crystal	symmetry	functional	shortest distance between two atoms [Å]
monoclinic cadmium mercury zinc sulfide (CdHg₄ZnS₆)	Cm	HSE06	2.373